Simulation summary

uncovered cubic TaN(100) in a distorted form, trichloro(cyclopentadienyl)hafnium adsorbed, 1.54 nm² cell, gas at 10 Pa by transition-state theory on rev-vdW-DF2//r2SCAN+rVV10 (remark: not checked against measurements; a structure isn't fully relaxed; its electronic state is in doubt; the ideal slab's distortion is peculiar to this cell) -> log10 of the equilibrium fractional coverage by the intact molecule at 250 °C, ignoring reactions 0.0
amorphous SiO2 with 4.1×10¹⁴ OH/cm², reaction O-H* + AlHMe2 → O-AlHMe* + CH4 (AlHMe2 = hydridodimethylaluminium) at a full inhibitor layer of (dimethylamino)trimethylsilane (bound by SiMe3(NMe2) + H* → SiC3H9* + C2H7N; 2.8 per nm²), 1.45 nm² cell, gas at 10 Pa by transition-state theory on HSE06-D3(BJ)//r2SCAN+rVV10 (remark: not checked against measurements; one patch of a glass that a learned potential made; the slab has a lower form; with estimated vibrations) -> log10 of the site-normalised net rate (s⁻¹) at 150 °C, parallel reactions not considered -4.6, log10 of the site-normalised net rate (s⁻¹) at 250 °C, parallel reactions not considered -4.1, log10 of the site-normalised net rate (s⁻¹) at 350 °C, parallel reactions not considered -3.8
pristine TiN(100), bis(acetylacetonato)dioxomolybdenum adsorbed on a full inhibitor layer of aniline (bound by aniline → C6H6N* + ½ H2; 4.5 per nm²), less one molecule per cell,, 1.78 nm² cell, gas at 10 Pa by transition-state theory on rev-vdW-DF2//r2SCAN+rVV10 (remark: not checked against measurements; it binds more strongly between the inhibitors; its electronic state is in doubt; rates may be too high at low temperature; with estimated vibrations) -> log10 of the equilibrium fractional coverage by the intact molecule at 250 °C, ignoring reactions -8.2
clean (111) facet of Cu, reaction Ru(EtCp)2 → C14H17Ru* + H* (by C-H scission; Ru(EtCp)2 = bis(ethylcyclopentadienyl)ruthenium) at a full inhibitor layer of 1-hexene (bound by BuCHCH2 → C6H11* + ½ H2; 2.7 per nm²), 1.48 nm² cell by optB88-vdW//r2SCAN+rVV10 (remark: not checked against measurements) -> ΔE, separated reactants → adsorbed products 0.07 eV
clean (110) facet of W, reaction [C4H7O]* + MoF6 → F* + [C4H7O]MoF5* at a full inhibitor layer of butanal (bound by butanal → C4H7O* + ½ H2; 4.0 per nm²), 1.48 nm² cell by r2SCAN+rVV10 (remark: not checked against measurements; the top may be a constrained point on the way into the layer) -> ΔETS (vs. separated reactants) -0.82 eV
bare TiC(100), reaction Ru(dmbd)(CO)3 → C9H9O3Ru* + H* (by C-H scission; Ru(dmbd)(CO)3 = tricarbonyl(2,3-dimethylbutadiene)ruthenium), 1.21 nm² cell by optB88-vdW//r2SCAN+rVV10 (remark: not checked against measurements) -> ΔE, separated reactants → adsorbed products, annealed surface -0.92 eV
amorphous HfO2 with 6.7 OH per nm², (cyclopentadienyl)trimethoxohafnium adsorbed on a full inhibitor layer of butanethiol (bound by BuSH + OH* → C4H9S* + H2O; 3.3 per nm²), 1.19 nm² cell by transition-state theory on r2SCAN+rVV10 (remark: not checked against measurements; one patch of a glass that a learned potential made; with estimated vibrations) -> Arrhenius activation energy for molecular desorption (250 °C) 0.63 eV, base-10 logarithm of the Arrhenius A factor for non-dissociative desorption in s⁻¹ at 250 °C 18.3, log10 of the rate coefficient for molecular desorption in s⁻¹ at 150 °C 10.8, log10 of the rate coefficient for molecular desorption in s⁻¹ at 250 °C 12.2
clean (0001) facet of Co, reaction C6H9* + H2 → hexyne + H* at a full inhibitor layer of 3-hexyne (bound by hexyne → C6H9* + ½ H2; 3.4 per nm²), 1.47 nm² cell by RPBE//r2SCAN+rVV10 (remark: r2SCAN+rVV10 missed its lab check on layers' densities and losses; a higher saddle may lie on the way; a lower path may exist) -> ΔETS (vs. separated reactants) 0.12 eV, largest barrier from any local minimum along the path 0.25 eV
clean (110) facet of Mo, reaction Ru(acac)2(CO)2 → C12H13O6Ru* + H* (by C-H scission; Ru(acac)2(CO)2 = bis(acetylacetonato)dicarbonylruthenium), 1.54 nm² cell by rev-vdW-DF2//r2SCAN+rVV10 (remark: r2SCAN+rVV10 missed its lab check on barriers; a lower path may exist; the adsorbed molecule has a nearly broken bond) -> ΔE‡ (from the adsorbed state) 0.47 eV
wurtzite CoO(0001) with 5.7 bridging OH per nm² (a model of native cobalt oxide), HfCl4 adsorbed on a full inhibitor layer of 3-hexyne (bound by hexyne + H* → C6H11*; 2.8 per nm²), less one molecule per cell,, 1.40 nm² cell by r2SCAN+rVV10 -> shortest Cl–Co distance between the molecule and the surface (Cl in the molecule, Co in the surface) 2.33 Å, shortest Hf–O distance between the molecule and the surface (Hf in the molecule, O in the surface) 2.07 Å, Hf height of the precursor above the pristine layer's top heavy atom -1.8 Å, net QTAIM (Bader) charge of the adsorbed species -0.14 e
amorphous Ta2O5 with 4.7 OH per nm², carrying the product of O-H* + MoO2Br2 → O-MoO2Br* + HBr, reaction MoO2Br* + H2 → MoHO2* + HBr, 1.27 nm² cell by optB88-vdW//r2SCAN+rVV10 (remark: not checked against measurements; one patch of a glass that a learned potential made; the adsorbed and transition states count from slightly different forms of the surface; the precursor's own reaction is doubtful; the slab has a lower form) -> ΔE‡ (from the adsorbed state) 1.59 eV
clean (0001) facet of Ru, reaction Hf(NMe2)4 → C8H23HfN4* + H* (by C-H scission; Hf(NMe2)4 = tetrakis(dimethylamido)hafnium) at a full inhibitor layer of 1,3-diisopropylimidazol-2-ylidene (bound by IiPr → C9H15N2* + ½ H2; 1.9 per nm²), less one molecule per cell,, 1.57 nm² cell, gas at 10 Pa by transition-state theory on rev-vdW-DF2//r2SCAN+rVV10 (remark: not checked against measurements; from a constrained structure, not a true saddle; the top may be a constrained point on the way into the layer; with estimated vibrations) -> Arrhenius activation energy Ea with the adsorbed state as initial state, T = 250 °C 0.26 eV, lg(k/s⁻¹) for the reaction starting from the adsorbed state, 250 °C 6.5, base-10 logarithm of the reverse rate coefficient in s⁻¹ at 250 °C 3.2, log10 γ (γ = reaction probability per collision) at 250 °C -4.4
pristine NiAl(110), reaction Hf(MeCp)2Me(OMe) → C14H19HfO* + H* (by C-H scission; Hf(MeCp)2Me(OMe) = methoxo(methyl)bis(methylcyclopentadienyl)hafnium), 0.92 nm² cell, gas at 10 Pa by transition-state theory on rev-vdW-DF2//r2SCAN+rVV10 (remark: this method missed its lab check on sticking probabilities) -> Arrhenius activation energy Ea with the adsorbed state as initial state, T = 250 °C 0.92 eV, lg(k/s⁻¹) for the reaction starting from the adsorbed state, 250 °C 3.9, base-10 logarithm of the reverse rate coefficient in s⁻¹ at 250 °C 6.4, log10 γ (γ = reaction probability per collision) at 250 °C -6.8
amorphous MoO3 with 4.1 OH per nm² (a model of molybdenum's native oxide), dicarbonyl(methylcyclopentadienyl)(nitrosyl)molybdenum adsorbed, 1.46 nm² cell by r2SCAN+rVV10 (remark: one patch of a glass that a learned potential made) -> Δμ per cell on adsorption (positive for positive end outward) 0.43 e Å, zero-point correction to the adsorption energy, ΔE_ZPE 0.03 eV, entropy of adsorption in the harmonic approximation at 250 °C and 1 bar -201 J/(mol K)
β-Si3N4(0001) with 6.0 OH and 6.0 NH per nm², carrying the product of Mo(cht)(CO)3 → Mo(cht)(CO)2* + CO, reaction Mo(cht)(CO)2* + H2 → MoH(CO)2(cht·H)*, 1.50 nm² cell by ωB97M-V//r2SCAN+rVV10 (remark: not checked against measurements; the precursor's own reaction is doubtful; the slab has a lower form) -> ΔE, separated reactants → adsorbed products 0.92 eV
pristine Cu(111) compared to a-SiO2 with a surface OH density of 4.1 per nm², initial uptake of (cyclopentadienyl)trimethoxohafnium with no inhibitor, precursor at 10 Pa by transition-state theory on r2SCAN+rVV10 (no better than guessing on published processes) (remark: this method missed its lab check on sticking probabilities; first steps on ideal surfaces, not a film's selectivity; one patch of a glass that a learned potential made; the slab has a lower form; this approach missed its lab check on selectivity) -> orders of magnitude by which uptake on Cu(111) is faster than on SiO2 at 150 °C -1.2
clean NiSi(010) facet (space group No. 62 in the Pnma setting, shortest lattice vector b), reaction C4H9S* → C4H9* + S* at a full inhibitor layer of butanethiol (bound by BuSH → C4H9S* + H*; 4.4 per nm²), 1.13 nm² cell by r2SCAN+rVV10 (remark: the slab has a lower form) -> Bader charge of the reacting Ni atom at the transition state -0.45 e, Bader charge of the reacting C atom at the transition state -0.06 e, Bader charge of the reacting S atom at the transition state -1.03 e